According to r2SCAN+rVV10, restructured low-cristobalite SiO2(101) carrying NH2, after uptake of 2.5 HF nm⁻² (cell area 1.63 nm²) (remark: the surface is metastable, as it has a lower form) has a mean Bader charge before modification of surface Si bonded to 1 F of the added atoms of 3.33 e, a post-modification mean Bader charge of surface Si bound to 1 added F of 3.37 e, an initial mean bond distance to back-bonded O neighbours, intact bonds, for surface Si that takes up 1 added F of 1.623 Å and an average length of the unbroken Si–O back bonds after surface modification, for surface Si atoms with 1 added F attached of 1.607 Å.
According to r2SCAN+rVV10, 4H-SiC(11-20) + 0.9 HCl/nm² (adsorbed on the bare surface) (cell area 1.07 nm²) has a mean Bader charge before modification of surface C bonded to 1 H of the added atoms of -2.78 e, a post-modification mean Bader charge of surface C bound to 1 added H of -2.20 e, an initial mean bond distance to back-bonded Si neighbours, intact bonds, for surface C that takes up 1 added H of 1.799 Å and an average length of the unbroken C–Si back bonds after surface modification, for surface C atoms with 1 added H attached of 1.868 Å.